First-principles data

compound & symmetry & theory & result & observed \\
\hline
Ga2MgSc2 & P4/mbm & GGA-PBE & crystal density 4.18 g/cc; decomposition energy (negative if stable) -17 meV per atom; atomization energy per atom 3.51 eV atom⁻¹; Fermi-level density of states 0.75 per eV per atom & - \\
TiScLa2O6 & P21/c & r²SCAN & crystal density 6.01 g/cc; decomposition energy (negative if stable) 9 meV per atom; atomization energy per atom 7.03 eV atom⁻¹ & - \\
Tl2KBSe3 & P21/m & r²SCAN & crystal density 5.74 g/cc; decomposition energy (negative if stable) 6 meV per atom; atomization energy per atom 3.32 eV atom⁻¹ & - \\
Ti5VGe2B & Amm2 & r²SCAN & crystal density 5.66 g/cc; decomposition energy (negative if stable) 8 meV per atom; atomization energy per atom 5.33 eV atom⁻¹; Fermi-level density of states 0.39 per eV per atom & - \\
YMnO3 (yttrium manganite) & P21/m & r²SCAN & crystal density 5.72 g/cc; decomposition energy (negative if stable) 54 meV per atom; atomization energy per atom 6.15 eV atom⁻¹ & YMnO3 (hexagonal, P63cm): density = 5.14 g/cm³ (single crystal) \\
RhTaAs & Pnma & r²SCAN & crystal density 12.97 g/cc; decomposition energy (negative if stable) 118 meV per atom; atomization energy per atom 5.94 eV atom⁻¹; Fermi-level density of states 0.56 per eV per atom & - \\
Be9Li2H20 & I-4 & r²SCAN & crystal density 0.75 g/cc; decomposition energy (negative if stable) 18 meV per atom & - \\
RhLaGe3 & I4mm & r²SCAN & crystal density 7.69 g/cc; decomposition energy (negative if stable) -55 meV per atom; atomization energy per atom 5.00 eV atom⁻¹; Fermi-level density of states 0.31 per eV per atom & - \\
AlInZn2O5 & P63mc & r²SCAN & crystal density 5.75 g/cc; decomposition energy (negative if stable) 42 meV per atom; atomization energy per atom 4.72 eV atom⁻¹ & - \\
KAg3F3 & C2/m & r²SCAN & crystal density 6.03 g/cc; decomposition energy (negative if stable) 19 meV per atom; atomization energy per atom 3.24 eV atom⁻¹; Fermi-level density of states 0.08 per eV per atom & - \\
VOBr (vanadium(III) oxybromide) & Pmmn & r²SCAN+rVV10 & crystal density 4.54 g/cc; decomposition energy (negative if stable) 16 meV per atom; atomization energy per atom 5.09 eV atom⁻¹ & density = 4.53 g/cm³ (X-ray density) \\
PdThS2 & Pnma & r²SCAN & crystal density 7.83 g/cc; atomization energy per atom 5.57 eV atom⁻¹ & - \\
Cu3Os5 & P-6m2 & r²SCAN & crystal density 17.71 g/cc; decomposition energy (negative if stable) 122 meV per atom; atomization energy per atom 6.41 eV atom⁻¹; Fermi-level density of states 0.60 per eV per atom & - \\
ScNiNa2O4 & P-1 & r²SCAN+U & crystal density 4.12 g/cc; decomposition energy (negative if stable) 41 meV per atom & - \\
Sr3Fe2O7 & I4/mmm & r²SCAN+U & crystal density 5.41 g/cc; decomposition energy (negative if stable) -3 meV per atom; Fermi-level density of states 0.09 per eV per atom & - \\
NaO3 (sodium ozonide) & Imm2 & r²SCAN+rVV10 & crystal density 2.32 g/cc; decomposition energy (negative if stable) 29 meV per atom; atomization energy per atom 3.08 eV atom⁻¹ & - \\